DFT results

## alpha-Na2CO3, +4.5% (0001) biaxial strain
WC results
remark: doubtful
direction-averaged hole mass m_h (harmonic mean): 2.401 m₀

## ordered In0.5Ga0.5P0.5As0.5 (R3m, no. 160)
GGA-PBEsol results
V/N: 24.0 A^3/atom

## Cl8 Hf1 Sn1 (P2, no. 3), under uniaxial strain of -4.5% in the [100] direction, other dimensions fixed
GGA-PBE results
remark: doubtful
direction-averaged hole mass m_h (harmonic mean): 1.653 m₀

## SnGePbSiO8 (Imm2)
RPBE results
electron band mass: 0.17 m₀